Simulation summary

At the DD-PBE0 on HSE06 geometries level, the N(O)-S(O) complex in wurtzite zinc(II) oxide (charge 0, spin 1/2, about Cs symmetry, nucleus: Zn with 1 N at 1.97 Å and 3 O at 2.00 Å, 1.97 Å from the atom with the most spin) (remark: the isotropic part lacks core polarization) shows a ⁶⁷Zn isotropic hyperfine interaction A_iso of -15.2 MHz and a b(⁶⁷Zn) (hyperfine convention A∥ = a + 2b) of 2.71 MHz.